{"formula": "non-crystalline SiO2 with 4.1 surface OH groups per square nanometer", "case": "reaction O-H* + AlHMe2 → O-AlHMe* + CH4 (AlHMe2 = hydridodimethylaluminium) at a full inhibitor layer of (dimethylamino)trimethylsilane (bound by SiMe3(NMe2) + H* → SiC3H9* + C2H7N; 2.8 per nm²), less one molecule per cell,, 1.45 nm² cell, gas at 10 Pa", "xc": "transition-state theory on ωB97M-V//r²SCAN+rVV10", "remark": "not checked against measurements; one patch of a glass that a learned potential made; the slab has a lower form; with estimated vibrations", "log10 of the net rate per site in s⁻¹, ignoring competing reactions (150 °C)": 1.4, "log10 of the net rate per site in s⁻¹, ignoring competing reactions (250 °C)": 0.9, "log10 of the net rate per site in s⁻¹, ignoring competing reactions (350 °C)": 0.5}
{"formula": "bare W(110)", "case": "full inhibitor layer of benzenethiol (bound by PhSH → C6H5S* + ½ H2), 1.48 nm² cell, 2.0 molecules per nm²", "xc": "rev-vdW-DF2//r²SCAN+rVV10", "remark": "r2SCAN+rVV10 missed its lab check on layers' densities and losses", "mean reaction energy per molecule [eV]": -4.32}